Simulation summary

## the reaction Ir(CH2CHCH2)(CO)3(g) + 1/3 NH3(g) → Ir(s) + 3/2 C2H2(g) + 3 CO(g) + 3/2 H2(g) + 1/6 N2(g)
rev-vdW-DF2 results
remark: this method missed its lab check, putting depositions too far uphill
reaction energy from total electronic energies: 5.59 eV
Gibbs free energy change at 200 °C for gaseous reactants and products each at 1 bar: 1.81 eV
Gibbs free energy change at 300 °C for gaseous reactants and products each at 1 bar: 1.15 eV
Gibbs free energy change at 400 °C for gaseous reactants and products each at 1 bar: 0.48 eV

## reaction Co(iPr-amd)2(g) + 2 SiCl4(g) + H2(g) → CoSi2(s) + 6 C2H4(g) + 4 HCN(g) + 8 HCl(g), iPr-amd: N,N'-diisopropylacetamidinate
r²SCAN+rVV10//rev-vdW-DF2 results
remark: this method missed its lab check, putting depositions too far uphill
reaction energy from total electronic energies: 18.49 eV
Gibbs free energy change at 200 °C for gaseous reactants and products each at 1 bar: 6.53 eV
Gibbs free energy change at 300 °C for gaseous reactants and products each at 1 bar: 4.35 eV
Gibbs free energy change at 400 °C for gaseous reactants and products each at 1 bar: 2.18 eV